DFT results

At the DFT (PBEsol) level, Zr at the Σ13 (510)[001] STGB in fcc Cu (one solute atom per 0.98 nm²) (remark: only its sign in r2SCAN was checked against measurements) shows a Δ(2γ_int) per solute atom in the Rice-Wang model, solute at its most stable site on either fracture surface (negative = embrittling) of 1.31 eV. At the DFT (PBEsol) level, a Ta_Al substitutional defect at the Σ5 (310)[001] symmetric tilt GB in CuAl₂ (θ) (one solute atom per 0.91 nm²) (remark: not checked against measurements) shows a Rice-Wang embrittlement energy per solute atom, signed negative for embrittlers and positive for cohesion enhancers, solute not redistributed after cleavage of 0.57 eV. At the RPBE level, zirconium at the coincidence boundary joining the (110) planes of molybdenum and body-centred cubic tantalum (one solute atom per 0.63 nm², matched at 9:8 surface cells, rotated by 19.5°, Ta strained by 1.1% and 1.1%) (remark: the same calculation in r2SCAN missed its lab check; an idealized interface, with no sites tried inside the Ta; an atom of the conductor has entered the other material) shows a change in ideal work of separation per segregant atom, Rice-Wang thermodynamic model, segregant on the Ta fracture surface (negative if embrittling) of 0.46 eV. According to r2SCAN meta-GGA, Mo at the Ir(111)/bcc Ta(110) coincidence interface (one solute atom per 0.77 nm², matched at 6:5 surface cells, rotated by 19.5°, Ta strained by 0.8% and -1.3%) (remark: this method missed its lab check; an idealized interface, with no sites tried inside the Ta; the conductor would break within itself first) has a change in ideal work of separation per segregant atom, Rice-Wang thermodynamic model, segregant on the Ta fracture surface (negative if embrittling) of 2.29 eV and a work of separation with solute minus that without, per area (solute on the Ta side of the fracture) of 0.48 J/m². At the r2SCAN meta-GGA level, interfacial Mo at coincident Ru(0001)/TiN(001) (one solute atom per 1.01 nm², matched at 16:11 surface cells, rotated by 4.3°, TiN strained by 3.1% and -0.2%) (remark: this method missed its lab check; an idealized interface, with no sites tried inside the TiN) shows a Rice-Wang strengthening energy per solute atom (positive = strengthening, negative = embrittling), solute remaining on the TiN surface of 4.50 eV and a change in work of separation per unit area, solute on the TiN fracture surface of 0.71 J/m². At the DFT (PBEsol) level, Sn substituting for Rh at the Σ5 (310)[001] symmetric tilt grain boundary in RhAl with the CsCl structure (one solute atom per 0.84 nm²) (remark: not checked against measurements) shows a Δ(2γ_int) per solute atom in the Rice-Wang model, solute at its most stable site on either fracture surface (negative = embrittling) of -3.01 eV. At the RPBE level, Ni at the coincidence interface of Rh(111) with Ta-terminated WC-type TaN(0001) (one solute atom per 1.00 nm², matched at 16:13 surface cells, rotated by 13.9°, TaN strained by 1.5% and 1.5%) (remark: the same calculation in r2SCAN missed its lab check; an idealized interface, with no sites tried inside the TaN; the conductor would break within itself first) shows a Rice-Wang strengthening energy per solute atom (positive = strengthening, negative = embrittling), solute remaining on the TaN surface of -0.53 eV.